Calculated properties

- Pt$_2$PdAu$_3$ [P$\bar{3}$m1]: DFT-PBEsol elastic tensor component C$_{33}$ 293.1 GPa, elastic tensor component C$_{44}$ 32.40 GPa, highest phonon frequency at q = 0 for the cell used in the calculation 191.9 cm^-1, VRH Poisson's ratio 0.396, polycrystalline P-wave velocity 3.842 km/s, transverse elastic wave velocity in the polycrystal 1.596 km/s
- Ni$_5$GeAl [P4/mmm]: DFT-PBEsol elastic tensor component C$_{33}$ 175.7 GPa, elastic tensor component C$_{44}$ 109.2 GPa, VRH Poisson's ratio 0.346, polycrystalline P-wave velocity 5.590 km/s, transverse elastic wave velocity in the polycrystal 2.714 km/s, Θ$_D$ (elastic) 397.1 K
- Pd$_4$AuCu [P4/mmm]: DFT-PBEsol elastic tensor component C$_{33}$ 220.1 GPa, elastic tensor component C$_{44}$ 85.28 GPa, polarization-averaged intraband plasma energy 5.822 eV, in-plane Drude plasma frequency 6.023 eV, Drude plasma frequency for light polarized along c 5.397 eV, direction-averaged ρλ 7.229 10⁻¹⁶ Ω m²
- Nb$_2$MoZn [P4/mmm]: DFT-PBEsol elastic tensor component C$_{33}$ 244.0 GPa, elastic tensor component C$_{44}$ 80.98 GPa, VRH Poisson's ratio 0.317, polycrystalline P-wave velocity 5.723 km/s, transverse elastic wave velocity in the polycrystal 2.960 km/s, Θ$_D$ (elastic) 391.3 K
- PtMo$_2$S$_3$Se$_3$ [P3m1]: rVV10 elastic tensor component C$_{33}$ 46.65 GPa, elastic tensor component C$_{44}$ 17.18 GPa, VRH Poisson's ratio 0.254
- Ti4GaSi [I422]: DFT-PBEsol elastic tensor component C$_{33}$ 262.8 GPa, elastic tensor component C$_{44}$ 105.1 GPa, VRH Poisson's ratio 0.250, polycrystalline P-wave velocity 6.906 km/s, transverse elastic wave velocity in the polycrystal 3.987 km/s, Θ$_D$ (elastic) 527.4 K
- PdPtAgZn [I4/mmm]: DFT-PBEsol elastic tensor component C$_{33}$ 193.1 GPa, elastic tensor component C$_{44}$ 90.08 GPa, VRH Poisson's ratio 0.375, polycrystalline P-wave velocity 4.238 km/s, transverse elastic wave velocity in the polycrystal 1.895 km/s, Θ$_D$ (elastic) 259.7 K
- CdNiOS [P4/nmm]: DFT-r2SCAN elastic tensor component C$_{33}$ 50.63 GPa, elastic tensor component C$_{44}$ 9.00 GPa, VRH Poisson's ratio 0.335